First-principles data

[r2SCAN+rVV10] Co2FeAl(100) with a PtGe(001) overlayer: work of interfacial separation = 3.28 J m-2, shortest nearest-neighbor distance across the interface = 2.23 angstrom, work function of PtGe minus that of Co2FeAl = 0.574 eV
[r2SCAN+rVV10 with HSE06 band edges] film of hexagonal MoS2(0001) on RuAs2(001): valence band offset of MoS2 with respect to RuAs2 = -0.173 eV, conduction band offset of MoS2 with respect to RuAs2 = 0.275 eV